DFT results

amorphous SiO₂ bearing 4.1 OH groups per square nanometer, C atom (in C12H33HfN4; bonded to 2 H, N and C; C-N 1.48 Å, C-C 1.52 Å) of reacted Hf(NEtMe)4 (turned into C12H33HfN4 (with H from the slab, on O)), at a coverage of 0.69/nm² by PBEsol ΔSCF on r²SCAN+rVV10 geometries (remark: not checked against measurements; one small patch, and a learned potential made the glass; the surface is metastable, as it has a lower form; other products may be lower) -> C 1s BE shift from C with 2 H, N and C as bonded neighbors in TEMAH vapor -0.04 eV
bare (0001)-oriented ruthenium surface, C atom (in C6H7; bonded to H and 2 C, and to Ru of the surface; one of 4 alike) of reacted Pt(MeCp)Me3 (split into C2H6Pt (on Ru), C6H7 (on Ru) and CH3 (on Ru)), at a coverage of 0.99/nm² by RPBE ΔSCF on r²SCAN+rVV10 geometries (remark: not checked against measurements; other products may be lower) -> core-level C 1s binding-energy shift (relative to C bonded to H, 2 C and Pt in gaseous Pt(MeCp)Me3, 1.41, 1.43 and 2.33 Å from its heavy neighbours, after adding the adsorbate-free surface's work function) -1.23 eV
hydroxylated monoclinic HfO₂(1̄11) surface (2.3 terminal OH/nm², 2.3 bridging OH/nm²), C atom (in C6H15O3Si; bonded to 2 H, O and C; one of 3 alike) of the adsorbed product of the step O-H* + Si(OEt)4 → O-Si(OEt)3* + EtOH, at a coverage of 0.76/nm² by PBEsol ΔSCF on r²SCAN+rVV10 geometries (remark: not checked against measurements; the product may have lower forms) -> core-level C 1s binding-energy shift (relative to C bonded to 2 H, O and C in gaseous Si(OEt)4) -0.80 eV
hydrogen-passivated Si(100)-2×1 surface with a single H on every dimer atom, C atom (in C10H10Ni; bonded to H and 2 C, and to Si of the surface; one of 2 alike) of reacted NiCp2 (inserted into a surface Si-Si bond), at a coverage of 0.85/nm² by PBEsol ΔSCF on r²SCAN+rVV10 geometries (remark: not checked against measurements; other products may be lower) -> C 1s core-level shift with respect to C bound to 4 H atoms in gaseous CH₄ -1.79 eV
α-Al2O3 in R-3c, C on Al's site next to interstitial O, charge +1, atom: C with 4 O at 1.38 to 1.42 Å, part of the defect by PBEsol ΔSCF on r²SCAN geometries (remark: such values missed their lab check; less sure, as charge may have moved towards the hole) -> C 1s core-level shift with respect to C_Al in the +1 charge state 0.30 eV
β-Si₃N₄(0001) surface with 6.0 NH₂ and 6.0 NH groups per nm², C atom (in C9H21O3Ti; bonded to 3 H and C; one of 6 alike) of the adsorbed product of the step N-H* + Ti(OiPr)4 → N-Ti(OiPr)3* + iPrOH, at a coverage of 0.67/nm² by HSE06 ΔSCF on r²SCAN+rVV10 geometries (remark: not checked against measurements; the product may have lower forms) -> core-level C 1s binding-energy shift (relative to C bonded to 3 H and C in gaseous Ti(OiPr)4) -1.03 eV
InP(110) (clean surface), C atom (in C2H6N; bonded to 3 H and N; one of 2 alike) of the adsorbed product of the step SiMe3(NMe2) → SiMe3* + NMe2*, at a coverage of 0.68/nm² by r²SCAN ΔSCF on r²SCAN+rVV10 geometries (remark: not checked against measurements; the product may have lower forms) -> EB(C 1s) − EB(C 1s of C bonded to 3 H and one N in SiMe3(NMe2) gas) -1.57 eV, initial-state component of the C 1s chemical shift with respect to C with one N and 3 H neighbours in N,N-dimethyltrimethylsilylamine vapour 0.01 eV, final-state (relaxation) part of the C 1s binding-energy shift vs C bound to 3 H and one N in gaseous (dimethylamino)trimethylsilane -1.58 eV
bare (110)-oriented molybdenum surface, C atom (bonded to H and 2 C, and to 2 Mo of the surface) of intact adsorbed aniline, at a coverage of 0.89/nm² by RPBE ΔSCF on r²SCAN+rVV10 geometries (remark: not checked against measurements) -> C 1s XPS chemical shift, vacuum-referenced by adding the adsorbate-free surface's work function, with respect to C bound to H and 2 C in gas-phase aniline (1.39 and 1.39 Å from its heavy neighbours) -0.90 eV